Computed values

DFT (r2SCAN) gives cubic Ce2SO3 [Pn-3m] (remark: doubtful: the cell and its end members may not have kept one structure) a formation energy referenced to the Fm-3m phases of CeO2 and CeS2 of 439 meV atom⁻¹.